DFT (r2SCAN) run on cassiterite (SnO₂), interstitial gold finished: nearest-neighbour Au–O distance, charge state +4 = 1.96 Å, nearest-neighbour Au–O distance, charge state +3 = 1.96 Å, nearest-neighbour Au–O distance, charge state +1 = 2.00 Å
DFT (r2SCAN) run on single N-for-O substitution in an amorphous oxide with cation composition In:Ga:Zn = 4:1:1, site-averaged value (remark: a learned potential made the glass; not checked against measurements, and a related check on crystals missed; a single hole may be bound too weakly) finished: (+1/0) charge transition level below the CBM = 0.51 eV, (0/-1) charge transition level below the CBM = 0.16 eV, (+1/0) charge transition level above the VBM = 0.67 eV, (0/-1) charge transition level above the VBM = 1.03 eV
rev-vdW-DF2//r2SCAN+rVV10 run on 1,3-dimethylimidazol-2-ylidene adsorbed on amorphous Al2O3 with 7.2 OH per nm², 0.90 intact molecules per nm² (remark: not checked against measurements; one small patch, and a learned potential made the glass; the surface is metastable, as it has a lower form) finished: energy of adsorption, negative when adsorption is favorable = -1.80 eV
r2SCAN+rVV10//rev-vdW-DF2 run on SiF₃CH₃ adsorbed on the Si-terminated C54 TiSi₂(111) surface (remark: the same calculation in rev-vdW-DF2 missed its lab check on binding energies) finished: adsorption Gibbs free energy ΔG_ads(T, p) at T = 200 °C and p = 10 Pa, harmonic approximation = 0.84 eV, adsorption Gibbs free energy ΔG_ads(T, p) at T = 300 °C and p = 10 Pa, harmonic approximation = 1.06 eV, adsorption Gibbs free energy ΔG_ads(T, p) at T = 400 °C and p = 10 Pa, harmonic approximation = 1.28 eV
RPBE//rev-vdW-DF2 run on decomposition of adsorbed CHC to adsorbed CH and adsorbed atomic carbon on Si-terminated CoSi₂(111) finished: energy barrier for the surface reaction from the adsorbed initial state = 1.89 eV
DFT (r2SCAN) run on wurtzite GaN with In on 41.7% of the cation sites, stress-free, one quasi-random Ga28In20N48 cell (remark: the same calculation in r2SCAN+rVV10 missed its lab check) finished: ordinary component of the high-frequency dielectric tensor, E ⊥ c = 6.38, electronic dielectric constant along [0001] = 6.59
scalar-relativistic ωB97M-V run on isolated neutral Cl–Ni diatomic system, lowest-lying state found, measured from the free-atom dissociation limit (remark: not checked against measurements) finished: two-body interaction energy at 0.5 Å separation = 911.2 eV, two-body interaction energy at 0.6 Å separation = 511.3 eV, two-body interaction energy at 0.7 Å separation = 278.2 eV, two-body interaction energy at 0.8 Å separation = 156.8 eV, two-body interaction energy at 0.9 Å separation = 92.77 eV, two-body interaction energy at 1 Å separation = 57.13 eV
DFT (r2SCAN) run on cubic In₂O₃, carbon substitutional on oxygen, global-minimum configuration found for each charge state (remark: not checked against measurements) finished: relaxation volume in charge state +2 with the Fermi level at the valence band maximum = 15.6 Å3, relaxation volume at charge +2, Fermi level at the bottom of the conduction band = 26.4 Å3, (dE_f/dε_∥)_min over orientations, (001) biaxial strain, tension positive, q = +2, EF = E_VBM = -243 meV/%, maximum dE_f/dε over defect orientations for biaxial tensile strain in the (001) plane, q = +2, EF at the VBM = -98 meV/%, strain derivative of the defect formation energy for uniaxial stress along [110] (tensile strain positive), charge state +2, EF at the VBM, minimum over defect orientations = -100 meV/%, strain coefficient of the formation energy (tension positive) for uniaxial loading along [110] with free lateral relaxation, most positive over orientations, charge +2, Fermi level at EV = 7 meV/%
HSE06 on r2SCAN geometries run on amorphous InGaZnO₄ generated with a cooling rate of 3 K/ps, H atom (neighbours Zn at 1.75 Å (which has 3 O), In at 1.92 Å (5 O); nearest O at 2.75 and 2.77 Å) at an O vacancy holding one H (charge +1; as H on metal; the missing O was bonded to 3 In and 1 Zn; nearest metals Zn at 2.0 Å, In at 2.0 Å, In at 2.7 Å, In at 3.1 Å and Ga at 3.3 Å) (remark: such values missed their lab check, which had only other elements; a learned potential made the glass) finished: ²H quadrupolar coupling constant (C_Q) = 0.062 MHz, asymmetry parameter of the nuclear quadrupole interaction = 0.07
r2SCAN+rVV10 run on bare (0001) face of ruthenium, reaction Ru(dmpd)2 → C14H21Ru* + H* (by C-H scission; Ru(dmpd)2 = bis(2,4-dimethylpentadienyl)ruthenium) at a full inhibitor layer of aniline (bound by aniline → C6H6N* + ½ H2; 1.9 per nm²), less one molecule per cell,, in-plane cell area 1.57 nm² finished: TS bond length of the reacting C–H pair = 1.40 Å, TS bond length of the reacting H–Ru pair = 1.81 Å, TS bond length of the reacting C–Ru pair = 2.14 Å
PBEsol ΔSCF on r2SCAN+rVV10 geometries run on NiSi(010) (clean surface, Pnma indexing, b = shortest axis), surface Ni atom (bonded to H and 5 Si, and to Si of the adsorbate; 0.2 Å above the adsorbate-free surface's top heavy atom) beside intact adsorbed SiH4, coverage 0.89 × 10¹⁴ cm⁻² (remark: its lab check passed, but had no case like this; the thin slab distorts; the surface is metastable, as it has a lower form; at best metastable, as a reacted form is lower) finished: binding energy offset of the nickel 2p3/2 photoemission peak from the substrate's own peak = -0.46 eV
ωB97M-V/SMD//B3LYP-D4 run on fourth transition state in the aqueous cleavage of the Si-O bond of SiF-O at a corner of the cage Si4O6, whose other corners bear H (a cluster model of SiO2) by H3PO4, 3 further explicit waters, etchant at 1 mol/L, associative path; at this point: Si-O breaks finished: Wiberg bond index of the Si–O bond to the leaving group = 0.19, partial charge on the central Si from IAO population analysis = 1.89 e, IAO charge q(O) of the leaving atom = -0.88 e
r2SCAN with HSE06 band edges run on wurtzite BeO (P63mc), interstitial Cl (remark: a lower state may be missing; the guest may have taken a host atom's site) finished: lower end of the stable charge-state range = -1 e
LAK on r2SCAN geometries run on a-GaZnO (Ga:Zn = 2:1), Ga atom (neighbours O at 1.82, 1.84 and 1.85 Å; nearest metal Ga at 2.75 Å; 1.92 Å from the defect) with the most spin in its sphere at an O vacancy holding one H (charge 0; as H on metal; the missing O was bonded to 3 Ga; nearest metals Ga at 1.6 Å, Ga at 1.9 Å, Ga at 2.1 Å, Ga at 3.6 Å and Ga at 3.6 Å) (remark: a learned potential made the glass; this form is never the stable one in HSE06) finished: spin-up minus spin-down s-electron count in the atomic PAW sphere = 0.071 electrons, atomic p spin population (PAW sphere) = 0.091 electrons, d component of the site-projected spin magnetisation (PAW sphere) = 0.013 electrons
PBEsol ΔSCF on r2SCAN+rVV10 geometries run on adsorbate-free Mo (110) facet, Si atom (in SiH; bonded to H, and to 3 Mo of the surface; one of 2 alike) of the adsorbed product of the step Si2H6 → SiH3* + SiH3*, coverage 0.89 × 10¹⁴ cm⁻² (remark: its lab check passed, but had no case like this; the product may have lower forms) finished: Si 2p3/2 core-electron binding energy (CEBE) from EF on a scale anchored to one measured line = 99.85 eV
transition-state theory on r2SCAN+rVV10 run on bare (110) face of tungsten, reaction HfCp2Me2 → Hf(C5H5)2Me* + Me* (HfCp2Me2 = bis(cyclopentadienyl)dimethylhafnium) at a full inhibitor layer of 3-hexyne (bound by hexyne → C6H9* + ½ H2; 3.4 per nm²), less one molecule per cell,, 1.48 nm² supercell, gas pressure 10 Pa (remark: not checked against measurements; from a constrained structure, not a true saddle; with estimated vibrations) finished: Arrhenius activation energy at 250 °C, relative to the adsorbed state = 2.41 eV, log10(ν / s⁻¹) of the reaction out of the adsorbed state at 250 °C = 10.0, decadic logarithm of the rate coefficient in s⁻¹ for reaction out of the adsorbed state at 250 °C = -13.2, log₁₀ of the forward reaction rate per surface site (s⁻¹) at 250 °C, back reaction ignored = -20.2